compound  space group  functional  largest atomic moment [μB]  magnetisation [T]  lead of parallel spins over the best other order [meV per magnetic atom]
V3Sr5O13  P63/m  r²SCANh  0.90  0.00  -6